WC run on titanium monosilicide (TiSi) [Cmmm], at 2.5 gigapascals finished: density of states N(E) averaged over approximately EF ± 0.2 eV = 0.522 states/eV per atom